* Ta4Nb2C3 (P31m), neutral Nb monovacancy (V_Nb), 27-atom cell: PBEsol electronic density of states near the Fermi level (within about 0.4 eV) 0.447 states/eV per atom
* Mg2GaSbN4 (Pmn21), Hg substituting for Ga, 1 in 4: r2SCAN energy of substitution 5.00 eV
* AlIn3O6 (Imm2): HSE06 computed band-gap energy 2.59 eV
* Y2Sc3GaN6 (C2/m): PET-MAD-S 1.6 (machine-learned potential) compression modulus 167 GPa
* hexagonal close-packed Al, (10-11) surface, 6.5 Å film: PBEsol electronic density of states near the Fermi level (within about 0.2 eV) 0.462 states/eV per atom
* SrSeO4 (I41/a): GW (G0W0 from r²SCAN) computed smallest direct gap 7.120 eV
* Nb2Mo3Se10 (Cm), nanosheet, 2 layers: rVV10 WF 5.46 eV
* CdPtRh2O6 (Cmmm), neutral Rh monovacancy (V_Rh), 30-atom cell: OFR2 electronic density of states near the Fermi level (within about 0.4 eV) 0.698 states/eV per atom
* MgPb3S2Se2 (R3m), (11-20) surface, 6.2 Å film: PBEsol VBM depth below vacuum 4.65 eV
* Ti5B6 (Cmmm), Ta substituting for Ti (site 3 of 3), 1 in 20: PBEsol (remark: doubtful: the average over energy may be far from the value at the Fermi level itself, and can even change the other way) electronic density of states near the Fermi level (within about 0.4 eV) 0.452 states/eV per atom
* α-ZrNI (Pmmn): HSE06+D3 computed band-gap energy 2.21 eV
* Cd4HgZn3Se8 (Cm), neutral Se monovacancy (V_Se) (site 5 of 8), 32-atom cell: MS-B86bl computed maximum gap around the Fermi energy 0.985 eV, computed gap between the highest occupied and lowest unoccupied levels 0.985 eV
* Sr2Sn2Bi, thin (110)-oriented layer, about 9 Å thick (on the ordered crystal's own axes): HSE06 electronic density of states near the Fermi level (within about 0.2 eV) 0.498 states/eV per atom
* pyrite NaO2, (110) surface, 7.7 Å film: PBEsol VBM depth below vacuum 3.71 eV
* InAlTe3 (R3m), substitutional Ga impurity at the Al site (Ga_Al), 1 in 7: HSE06 electronic density of states near the Fermi level (within about 0.4 eV) 0.028 states/eV per atom
* Nb2W (I4/mmm), (001) surface, 9.7 Å film: SG4 surface energy γ 2.91 J/m2
* Ti2NbGe6 (C222), (001) surface, 20.2 Å film: r2SCAN average nearest-neighbor distance ⟨dNN⟩ 2.639 Å, vertical distance between the film's topmost and bottommost nuclei 18.30 Å, minimum distance between any two atoms 2.588 Å
* Pt7In (Fm-3m), substitutional Ga impurity at the In site (Ga_In), 1 in 8: r²SCAN+SOC (remark: doubtful: it includes the strain energy of another functional's geometry) energy of substitution -0.14 eV
* Sr2Au4ZnSi3 (P-4m2), neutral Sr monovacancy (V_Sr), 30-atom cell: LDA electronic density of states near the Fermi level (within about 0.4 eV) 0.395 states/eV per atom
* Ba2MgH6 (Fm-3m), (111) surface, 4.6 Å film: PBEsol electron affinity χ 0.89 eV
* BaCaNi4Ge2 (P-6m2), (11-20) surface, 4.1 Å film: r2SCAN computed band-gap energy 0.00 eV
* Ba3NiO4 (R-3c): r²SCAN+rVV10 computed maximum gap around the Fermi energy 1.175 eV, computed gap between the highest occupied and lowest unoccupied levels 1.175 eV
* CaGa4O7 (C2/c), substitutional Br impurity at the O site (Br_O) (site 3 of 4), 1 in 14: PBEsol computed maximum gap around the Fermi energy 2.456 eV, computed gap between the highest occupied and lowest unoccupied levels 0.000 eV
* PtCo2Ni2Al5 (Cm): r2SCAN (remark: doubtful) volume 12.3 A^3/atom
* NbAu2 (P6/mmm), (11-20) surface, 6.9 Å film: r²SCAN+SOC surface energy γ 1.92 J/m2
* BaPtTe (P63/mmc), neutral O interstitial, 24-atom cell: PBEsol (remark: doubtful) net spin magnetisation per cell 0.329 Bohr magnetons, maximum spin magnetic moment on a single atom 0.044 Bohr magnetons
* Mo3Re2S10 (Cm), sheet, 1 layer: r2SCAN VBM depth below vacuum 4.60 eV
* YSc2AlN4 (R-3m): HSE06 computed maximum gap around the Fermi energy 1.140 eV, computed gap between the highest occupied and lowest unoccupied levels 1.140 eV
* AgCuS (Pnma): r2SCAN unit-cell edge length a 8.156 Å, lattice constant b 3.980 Å, unit cell dimension c 6.578 Å, D_calc 6.329 g/cm^3, average nearest-neighbor distance ⟨dNN⟩ 2.321 Å, minimum distance between any two atoms 2.239 Å [lab value: AgCuS (stromeyerite, Cmcm): density = 6.26 g/cm³ (from X-ray cell)]
* MgPb3S4 (R-3m), (11-20) surface, 4.0 Å film: HSE06 average nearest-neighbor distance ⟨dNN⟩ 2.603 Å, vertical distance between the film's topmost and bottommost nuclei 2.198 Å, minimum distance between any two atoms 2.500 Å
* Ta2MoN3 (P-62m), neutral Mo monovacancy (V_Mo), 36-atom cell: LDA electronic density of states near the Fermi level (within about 0.4 eV) 0.298 states/eV per atom
* Hf3Nb2C3N2, (110) film, about 9 Å thick (on the ordered crystal's own axes), with B for the outermost C: HSE06 computed band-gap energy 0.00 eV